crystal	system	theory	remark	result
a-In-Zn-O (cation ratio In:Zn = 1:5)	Zn atom (bonded to 4 O at 1.93 to 2.28 Å), defect-free, quenched sample 4	r²SCAN with semicore states	such values missed their lab check; a learned potential made the glass	⁶⁷Zn NMR quadrupolar coupling parameter C_Q 25.5 MHz
a-In-Zn-O (cation ratio In:Zn = 1:2)	Zn atom (bonded to 4 O at 1.95 to 2.01 Å), defect-free, quenched sample 3	r²SCAN with semicore states	such values missed their lab check; a learned potential made the glass	⁶⁷Zn NMR quadrupolar coupling parameter C_Q 19.0 MHz
amorphous Ga-Zn oxide (Ga:Zn = 1:5)	Zn atom (bonded to 4 O; 3.32 Å from the defect) at an O vacancy holding one H (charge +1; as H on metal; the missing O was bonded to 2 Ga and 1 Zn; nearest metals Ga at 1.9 Å, Ga at 2.0 Å, Zn at 2.6 Å, Zn at 3.0 Å and Zn at 3.4 Å)	LAK on r²SCAN geometries	such values missed their lab check; a learned potential made the glass	⁶⁷Zn NMR quadrupolar coupling parameter C_Q 25.9 MHz
amorphous In-Ga-Zn-O (In:Ga:Zn = 2:1:3)	Zn atom (neighbours O at 1.81, 1.86 and 2.01 Å; nearest metal In at 2.82 Å; 2.73 Å from the defect) at an O vacancy (charge +2; the missing O was bonded to 1 Ga and 2 Zn; nearest metals Zn at 2.0 Å, Ga at 2.4 Å, Zn at 2.7 Å, Zn at 2.8 Å and Ga at 3.3 Å)	r²SCAN	such values missed their lab check; a learned potential made the glass; includes a lasting rearrangement of the glass; the sign means little, as η is near 1	⁶⁷Zn NMR quadrupolar coupling parameter C_Q 47.1 MHz; asymmetry η<sub>Q</sub> of the quadrupole coupling tensor 0.95
amorphous Ga-Zn oxide (Ga:Zn = 2:1)	Zn atom (bonded to 3 O at 1.85 to 1.93 Å), defect-free, quenched sample 8	LAK on r²SCAN geometries	such values missed their lab check; a learned potential made the glass	⁶⁷Zn NMR quadrupolar coupling parameter C_Q 48.1 MHz
a-Ga-Zn-O (cation ratio Ga:Zn = 1:2)	Zn atom (bonded to 4 O at 1.96 to 2.00 Å), defect-free, quenched sample 6	LAK on r²SCAN geometries	such values missed their lab check; a learned potential made the glass	⁶⁷Zn NMR quadrupolar coupling parameter C_Q -10.9 MHz
a-In-Zn-O (cation ratio In:Zn = 1:3)	Zn atom (bonded to 5 O and 1 H; to 5 O without the defect; 2.07 Å from the defect) at an O vacancy holding one H (charge -1; as H on metal; the missing O was bonded to 1 In and 3 Zn; nearest metals Zn at 1.3 Å, In at 2.0 Å, Zn at 2.1 Å, Zn at 2.3 Å and Zn at 3.1 Å)	HSE06 on r²SCAN geometries	such values missed their lab check; a learned potential made the glass; it may ionize in a larger cell; metals trap two of the electrons, and in HSE06 such forms are almost never as stable as charge +1	⁶⁷Zn NMR quadrupolar coupling parameter C_Q 15.7 MHz
a-Ga-Zn-O (cation ratio Ga:Zn = 1:1)	Zn atom (bonded to 4 O; 3.58 Å from the defect) at interstitial H (charge -1; as a hydroxyl; nearest metals Zn at 2.6 Å, Ga at 2.6 Å, Zn at 2.7 Å, Zn at 2.8 Å and Ga at 2.9 Å)	HSE06 on r²SCAN geometries	such values missed their lab check; a learned potential made the glass; metals trap two of the electrons	⁶⁷Zn NMR quadrupolar coupling parameter C_Q 24.5 MHz